Calculated properties

amorphous In-Ga-Zn-O (In:Ga:Zn = 4:2:3), Zn atom (bonded to 4 O at 1.91 to 2.00 Å) (the higher in coupling of 2 such), quenched, defect-free, sample ID 3 by r2SCAN with semicore states (remark: such values missed their lab check; a learned potential made the glass) -> ⁶⁷Zn quadrupolar coupling constant C_Q 18.8 MHz
a-InGaZnO4 obtained at a quenching rate of 270 K ps⁻¹, Zn atom (bonded to 4 O; 3.96 Å from the defect) at an O vacancy holding two H (charge +2; as one H on metal and a hydroxyl; the missing O was bonded to 1 In, 1 Ga and 2 Zn; nearest metals Ga at 1.8 Å, In at 2.1 Å, Zn at 2.4 Å, Zn at 2.5 Å and In at 3.5 Å) by HSE06 on r2SCAN geometries (remark: such values missed their lab check; a learned potential made the glass) -> ⁶⁷Zn quadrupolar coupling constant C_Q 24.1 MHz
amorphous In-Ga-Zn-O (In:Ga:Zn = 1:1:4), Zn atom (bonded to 4 O; 3.80 Å from the defect) at an O vacancy holding two H (charge 0; as two H on metals; the missing O was bonded to 2 Ga and 1 Zn; nearest metals Zn at 1.9 Å, Ga at 1.9 Å, Ga at 2.1 Å, Ga at 3.0 Å and Ga at 3.1 Å) by DFT (r2SCAN) (remark: such values missed their lab check; a learned potential made the glass; includes a lasting rearrangement of the glass) -> ⁶⁷Zn quadrupolar coupling constant C_Q 15.2 MHz, EFG tensor asymmetry 0.89
amorphous In-Ga-Zn oxide (In:Ga:Zn = 1:3:6), Zn atom (bonded to 5 O; 2.40 Å from the defect) at interstitial H (charge -1; as a hydroxyl; nearest metals Zn at 2.4 Å, Zn at 2.4 Å, Zn at 2.6 Å, Zn at 2.7 Å and In at 2.7 Å) by HSE06 on r2SCAN geometries (remark: such values missed their lab check; a learned potential made the glass; it may ionize in a larger cell; metals trap two of the electrons, and in HSE06 such forms are almost never as stable as charge +1) -> ⁶⁷Zn quadrupolar coupling constant C_Q 21.8 MHz
gallium zinc oxide (amorphous, 1 Ga per 1 Zn), Zn atom (bonded to 3 O at 1.88 to 1.99 Å), quenched, defect-free, sample ID 2 by LAK on r2SCAN geometries (remark: such values missed their lab check; a learned potential made the glass) -> ⁶⁷Zn quadrupolar coupling constant C_Q 44.6 MHz
amorphous In-Zn oxide (In:Zn = 1:3), Zn atom (bonded to 4 O; 3.55 Å from the defect) at an O vacancy holding one H (charge +1; as H on metal; the missing O was bonded to 1 In and 3 Zn; nearest metals Zn at 1.9 Å, Zn at 2.0 Å, In at 2.3 Å, Zn at 2.4 Å and Zn at 3.1 Å) by LAK on r2SCAN geometries (remark: such values missed their lab check; a learned potential made the glass; the sign means little, as η is near 1) -> ⁶⁷Zn quadrupolar coupling constant C_Q -21.9 MHz
amorphous In-Ga-Zn-O (In:Ga:Zn = 1:3:2), Zn atom (bonded to 4 O at 1.91 to 2.03 Å), quenched, defect-free, sample ID 7 by DFT (r2SCAN) (remark: such values missed their lab check; a learned potential made the glass) -> ⁶⁷Zn quadrupolar coupling constant C_Q -15.4 MHz, EFG tensor asymmetry 0.79
amorphous In-Ga-Zn-O (In:Ga:Zn = 2:1:3), Zn atom (bonded to 4 O at 1.91 to 2.08 Å), quenched, defect-free, sample ID 1 by r2SCAN with semicore states (remark: such values missed their lab check; a learned potential made the glass) -> ⁶⁷Zn quadrupolar coupling constant C_Q -18.7 MHz
amorphous In-Ga-Zn-O (In:Ga:Zn = 2:2:1), Zn atom (bonded to 4 O at 1.93 to 2.15 Å), quenched, defect-free, sample ID 7 by r2SCAN with semicore states (remark: such values missed their lab check; a learned potential made the glass) -> ⁶⁷Zn quadrupolar coupling constant C_Q 23.6 MHz
amorphous In-Ga-Zn-O (In:Ga:Zn = 3:1:2), Zn atom (bonded to 4 O; 3.44 Å from the defect) at an O vacancy holding two H (charge 0; as two H on metals; the missing O was bonded to 1 In, 1 Ga and 2 Zn; nearest metals Zn at 1.9 Å, Ga at 1.9 Å, Zn at 2.2 Å, In at 2.8 Å and Ga at 3.4 Å) by LAK on r2SCAN geometries (remark: such values missed their lab check; a learned potential made the glass) -> ⁶⁷Zn quadrupolar coupling constant C_Q 18.4 MHz
indium zinc oxide (amorphous, 2 In per 1 Zn), Zn atom (bonded to 4 O at 1.87 to 2.06 Å), quenched, defect-free, sample ID 1 by LAK on r2SCAN geometries (remark: such values missed their lab check; a learned potential made the glass) -> ⁶⁷Zn quadrupolar coupling constant C_Q -26.8 MHz
amorphous In-Ga-Zn-O (In:Ga:Zn = 1:2:1), Zn atom (bonded to 4 O; 2.58 Å from the defect) at interstitial H (charge -1; as a hydroxyl; nearest metals Zn at 2.4 Å, Ga at 2.5 Å, Zn at 2.6 Å, Ga at 2.7 Å and Zn at 2.7 Å) by DFT (r2SCAN) (remark: such values missed their lab check; a learned potential made the glass; it may ionize in a larger cell; metals trap two of the electrons, and in HSE06 such forms are almost never as stable as charge +1; the sign means little, as η is near 1) -> ⁶⁷Zn quadrupolar coupling constant C_Q -22.0 MHz, EFG tensor asymmetry 0.96
amorphous In-Zn oxide (In:Zn = 1:5), Zn atom (bonded to 4 O; 3.39 Å from the defect) at interstitial H (charge -1; as a hydroxyl; nearest metals Zn at 2.3 Å, Zn at 2.3 Å, In at 2.5 Å, Zn at 2.6 Å and Zn at 2.6 Å) by DFT (r2SCAN) (remark: such values missed their lab check; a learned potential made the glass; it may ionize in a larger cell; metals trap two of the electrons, and in HSE06 such forms are almost never as stable as charge +1; includes a lasting rearrangement of the glass; the sign means little, as η is near 1) -> ⁶⁷Zn quadrupolar coupling constant C_Q 36.5 MHz, EFG tensor asymmetry 0.98
amorphous In-Ga-Zn-O (In:Ga:Zn = 1:1:2), Zn atom (bonded to 4 O at 1.89 to 2.04 Å), quenched, defect-free, sample ID 6 by LAK on r2SCAN geometries (remark: such values missed their lab check; a learned potential made the glass) -> ⁶⁷Zn quadrupolar coupling constant C_Q 22.3 MHz
amorphous In-Ga-Zn-O (In:Ga:Zn = 5:1:3), Zn atom (bonded to 5 O; to 4 O without the defect; 2.86 Å from the defect) at interstitial H (charge -1; as a hydroxyl; nearest metals Zn at 2.7 Å, In at 2.8 Å, In at 2.8 Å, In at 2.8 Å and Zn at 2.9 Å) by DFT (r2SCAN) (remark: such values missed their lab check; a learned potential made the glass; it may ionize in a larger cell; metals trap two of the electrons, and in HSE06 such forms are almost never as stable as charge +1; includes a lasting rearrangement of the glass) -> ⁶⁷Zn quadrupolar coupling constant C_Q -11.7 MHz, EFG tensor asymmetry 0.21
amorphous In-Zn oxide (In:Zn = 1:1), Zn atom (bonded to 5 O; 3.30 Å from the defect) at an O vacancy holding one H (charge +1; as H on metal; the missing O was bonded to 4 In; nearest metals In at 2.1 Å, In at 2.2 Å, In at 2.2 Å, In at 2.4 Å and Zn at 3.5 Å) by LAK on r2SCAN geometries (remark: such values missed their lab check; a learned potential made the glass) -> ⁶⁷Zn quadrupolar coupling constant C_Q -12.2 MHz
amorphous In-Ga-Zn-O (In:Ga:Zn = 2:1:1), Zn atom (neighbours O at 1.98, 2.00 and 2.01 Å; H at 1.64 Å; nearest metal Zn at 2.96 Å; 1.64 Å from the defect) at interstitial H (charge -1; as H on metal; nearest metals Zn at 1.6 Å, In at 2.0 Å, In at 2.4 Å, Zn at 2.8 Å and Ga at 3.7 Å) by HSE06 on r2SCAN geometries (remark: such values missed their lab check; a learned potential made the glass; usually not the lowest form at this charge; includes a lasting rearrangement of the glass) -> ⁶⁷Zn quadrupolar coupling constant C_Q 13.1 MHz, EFG tensor asymmetry 0.29
amorphous In-Ga-Zn-O (In:Ga:Zn = 2:1:2), Zn atom (neighbours O at 1.97, 2.01, 2.03 and 2.10 Å; H at 1.83 Å; nearest metal Zn at 2.85 Å; 1.83 Å from the defect) at interstitial H (charge -1; as H on metal; nearest metals Zn at 1.8 Å, In at 1.9 Å, Zn at 2.4 Å, In at 3.3 Å and Zn at 3.4 Å) by HSE06 on r2SCAN geometries (remark: such values missed their lab check; a learned potential made the glass; usually not the lowest form at this charge) -> ⁶⁷Zn quadrupolar coupling constant C_Q 15.8 MHz, EFG tensor asymmetry 0.59
amorphous In-Ga-Zn-O (In:Ga:Zn = 5:1:6), Zn atom (with a share of the trapped electrons; neighbours O at 1.93, 2.03 and 2.08 Å; nearest metal In at 2.59 Å; 4.19 Å from the defect) at interstitial H (charge -1; as a hydroxyl; nearest metals In at 2.6 Å, Zn at 2.6 Å, In at 2.7 Å, Zn at 2.7 Å and In at 2.8 Å) by HSE06 on r2SCAN geometries (remark: such values missed their lab check; a learned potential made the glass; the structure isn't a minimum in HSE06; it may ionize in a larger cell; metals trap two of the electrons, and in HSE06 such forms are almost never as stable as charge +1) -> ⁶⁷Zn quadrupolar coupling constant C_Q 13.5 MHz, EFG tensor asymmetry 0.82